Σ5 (210)[001] symmetric tilt grain boundary in fcc Cu, pulled along its normal at 0 K with the lateral lattice held, 30-site bicrystal 3.6 Å across at its narrowest with boundaries 12 Å apart, 450 eV cutoff, strain counted from the clean bicrystal's length / r2SCAN meta-GGA (remark: not fully relaxed) / maximum void radius (center to nearest nucleus) at 18% strain: 2.9 Å / largest lateral slip between neighbouring atoms (at 18% strain): 0.7 Å
the Σ3 (111)[1-10] symmetric tilt grain boundary in CsCl-type IrAl, pulled along its normal at 0 K with the lateral lattice held, 32-site bicrystal 4.2 Å across at its narrowest with boundaries 14 Å apart, 450 eV cutoff, strain counted from the clean bicrystal's length / r2SCAN meta-GGA (remark: not fully relaxed) / maximum void radius (center to nearest nucleus) at 18% strain: 2.8 Å / largest lateral slip between neighbouring atoms (at 18% strain): 1.3 Å
bcc Mo Σ3(111)[1$\bar{1}$0] STGB (interstitial H at the boundary), 0 K tensile test normal to the grain boundary with no lateral cell relaxation, one H atom for every 0.17 nm² of boundary, 30-site bicrystal model measuring 4.5 Å in its narrowest direction with a boundary every 14 Å, original gauge length for strain taken as the clean bicrystal's length / r2SCAN meta-GGA (remark: not fully relaxed) / maximum void radius (center to nearest nucleus) at 18% strain: 2.7 Å / largest lateral slip between neighbouring atoms (at 18% strain): 1.8 Å
Σ7 (321)[-111] symmetric tilt grain boundary in bcc W, pulled along its normal at 0 K with the lateral lattice held, 60-site bicrystal 5.5 Å across at its narrowest with boundaries 13 Å apart, 450 eV cutoff, strain counted from the clean bicrystal's length / r2SCAN meta-GGA (remark: not fully relaxed) / maximum void radius (center to nearest nucleus) at 12% strain: 2.7 Å / largest lateral slip between neighbouring atoms (at 12% strain): 1.4 Å